| crystal | space group | case | theory | remark | result |
|---|---|---|---|---|---|
| (20$\bar{1}$) ZrCu$_{2}$Te$_{3}$ surface | C2/m, No. 12 | - | BEEF-vdW, on RPBE's structures | relaxed again to a volume 9% larger than its try's | energy of adsorption E$_{ad}$ of hydrogen at the BEEF-vdW level 1.00 eV |
| Li2Pd5Si | Pbam | (201) surface | BEEF-vdW, on RPBE's structures | - | energy of adsorption E$_{ad}$ of hydrogen at the BEEF-vdW level -0.46 eV; energy of adsorption E$_{ad}$ of sulfur at the BEEF-vdW level -1.67 eV; E$_{ads}$(H) − E$_{ads}$(S) (BEEF-vdW) 1.21 eV |
| (010) ZrHf$_{2}$Sb surface | Cmcm, No. 63 | - | BEEF-vdW, on RPBE's structures | - | energy of adsorption E$_{ad}$ of hydrogen at the BEEF-vdW level -0.06 eV; BEEF-vdW adsorption energy of OH -1.54 eV; ΔΔE_ads(H − OH) from DFT with BEEF-vdW 1.49 eV |
| (110) B20 TcSi surface | - | - | BEEF-vdW, on RPBE's structures | - | energy of adsorption E$_{ad}$ of hydrogen at the BEEF-vdW level -0.32 eV; BEEF-vdW adsorption energy of CO -1.67 eV; ΔΔE_ads(H − CO) from DFT with BEEF-vdW 1.35 eV |
| Zr2N | I41/amd | (001) surface, slab: large | BEEF-vdW, on RPBE's structures | - | energy of adsorption E$_{ad}$ of hydrogen at the BEEF-vdW level -0.58 eV |
| Th2Au2Hg | P4/mbm | (201) surface | BEEF-vdW, on RPBE's structures | - | energy of adsorption E$_{ad}$ of hydrogen at the BEEF-vdW level -0.62 eV; BEEF-vdW adsorption energy of CO -1.81 eV; ΔΔE_ads(H − CO) from DFT with BEEF-vdW 1.19 eV |
| (10$\bar{1}$4) NbHfC$_{2}$ surface | R$\bar{3}$m, No. 166 | - | BEEF-vdW, on RPBE's structures | - | energy of adsorption E$_{ad}$ of hydrogen at the BEEF-vdW level 0.02 eV; energy of adsorption E$_{ad}$ of nitrogen at the BEEF-vdW level 0.13 eV; E$_{ads}$(H) − E$_{ads}$(N) (BEEF-vdW) -0.11 eV |
| (111) In$_{7}$Pt$_{3}$ surface | Im$\bar{3}$m, No. 229 | slab: large | BEEF-vdW, on RPBE's structures | - | energy of adsorption E$_{ad}$ of hydrogen at the BEEF-vdW level 0.15 eV; BEEF-vdW adsorption energy of CH$_{3}$ 0.95 eV; ΔΔE_ads(H − CH$_{3}$) from DFT with BEEF-vdW -0.80 eV |
| (11$\bar{2}$0) Al$_{2}$CoFe$_{4}$ surface | R$\bar{3}$m, No. 166 | - | BEEF-vdW, on RPBE's structures | - | energy of adsorption E$_{ad}$ of hydrogen at the BEEF-vdW level -0.53 eV; energy of adsorption E$_{ad}$ of sulfur at the BEEF-vdW level -2.28 eV; E$_{ads}$(H) − E$_{ads}$(S) (BEEF-vdW) 1.75 eV |
| (110) Co$_{2}$Nb$_{3}$Si surface | Fd$\bar{3}$m, No. 227 | - | BEEF-vdW, on RPBE's structures | - | energy of adsorption E$_{ad}$ of hydrogen at the BEEF-vdW level -0.74 eV |
| (301) Ni$_{5}$Fe$_{4}$ surface | I4/mmm, No. 139 | - | BEEF-vdW, on RPBE's structures | - | energy of adsorption E$_{ad}$ of hydrogen at the BEEF-vdW level 0.00 eV; energy of adsorption E$_{ad}$ of sulfur at the BEEF-vdW level -1.56 eV; E$_{ads}$(H) − E$_{ads}$(S) (BEEF-vdW) 1.56 eV |
| (211) Al$_{2}$Nb$_{3}$N surface | P4$_{1}$32, No. 213 | slab: large | BEEF-vdW, on RPBE's structures | - | energy of adsorption E$_{ad}$ of hydrogen at the BEEF-vdW level -0.95 eV |
| (0001) ordered Hf$_{0.25}$Ti$_{0.75}$ surface | P6$_{3}$/mmc, No. 194 | - | BEEF-vdW, on RPBE's structures | - | energy of adsorption E$_{ad}$ of hydrogen at the BEEF-vdW level -0.99 eV |
| (0001) Ga$_{2}$Mo$_{2}$C surface | P6$_{3}$/mmc, No. 194 | - | BEEF-vdW, on RPBE's structures | - | energy of adsorption E$_{ad}$ of hydrogen at the BEEF-vdW level -0.39 eV; energy of adsorption E$_{ad}$ of nitrogen at the BEEF-vdW level -0.27 eV; E$_{ads}$(H) − E$_{ads}$(N) (BEEF-vdW) -0.12 eV |
| (111) Ir$_{7}$Sc surface | Fm$\bar{3}$m, No. 225 | - | BEEF-vdW, on RPBE's structures | - | energy of adsorption E$_{ad}$ of hydrogen at the BEEF-vdW level -0.49 eV; BEEF-vdW adsorption energy of CH$_{3}$ 0.33 eV; ΔΔE_ads(H − CH$_{3}$) from DFT with BEEF-vdW -0.83 eV |
| (110) Rh$_{4}$Tm$_{5}$Ge$_{10}$ surface | P4/mbm, No. 127 | slab: large | BEEF-vdW, on RPBE's structures | - | energy of adsorption E$_{ad}$ of hydrogen at the BEEF-vdW level -0.54 eV |
| (103) tetragonal Ni$_{2}$BaAs$_{2}$ surface | - | - | BEEF-vdW, on RPBE's structures | - | energy of adsorption E$_{ad}$ of hydrogen at the BEEF-vdW level 0.31 eV; energy of adsorption E$_{ad}$ of sulfur at the BEEF-vdW level -0.99 eV; E$_{ads}$(H) − E$_{ads}$(S) (BEEF-vdW) 1.30 eV |
| (201) AuPd$_{2}$Th$_{2}$ surface | P4/mbm, No. 127 | - | BEEF-vdW, on RPBE's structures | - | energy of adsorption E$_{ad}$ of hydrogen at the BEEF-vdW level -0.48 eV; BEEF-vdW adsorption energy of CO -1.47 eV; ΔΔE_ads(H − CO) from DFT with BEEF-vdW 0.99 eV |
| Ni2Ga3 | P-3m1 | (0001) surface, slab: large | BEEF-vdW, on RPBE's structures | - | energy of adsorption E$_{ad}$ of hydrogen at the BEEF-vdW level 0.06 eV; BEEF-vdW adsorption energy of CO -0.68 eV; ΔΔE_ads(H − CO) from DFT with BEEF-vdW 0.75 eV |
| (100) Sn$_{3}$In$_{3}$IrNi$_{5}$ surface | Pmm2, No. 25 | - | BEEF-vdW, on RPBE's structures | - | energy of adsorption E$_{ad}$ of hydrogen at the BEEF-vdW level -0.54 eV; energy of adsorption E$_{ad}$ of sulfur at the BEEF-vdW level -1.42 eV; E$_{ads}$(H) − E$_{ads}$(S) (BEEF-vdW) 0.88 eV |
| (10$\bar{1}$1) Ga$_{5}$Ta$_{6}$ surface | P6$_{3}$/mmc, No. 194 | - | BEEF-vdW, on RPBE's structures | - | energy of adsorption E$_{ad}$ of hydrogen at the BEEF-vdW level -0.91 eV |
| (201) AuPt$_{2}$Th$_{2}$ surface | P4/mbm, No. 127 | - | BEEF-vdW, on RPBE's structures | - | energy of adsorption E$_{ad}$ of hydrogen at the BEEF-vdW level -0.36 eV; BEEF-vdW adsorption energy of CO -0.97 eV; ΔΔE_ads(H − CO) from DFT with BEEF-vdW 0.61 eV |
| Hf2TaSi2 | P4/mbm | (211) surface | BEEF-vdW, on RPBE's structures | - | energy of adsorption E$_{ad}$ of hydrogen at the BEEF-vdW level -1.20 eV |
| (11$\bar{2}$2) Hf$_{5}$Si$_{3}$N surface | P6$_{3}$/mcm, No. 193 | - | BEEF-vdW, on RPBE's structures | - | energy of adsorption E$_{ad}$ of hydrogen at the BEEF-vdW level -1.01 eV |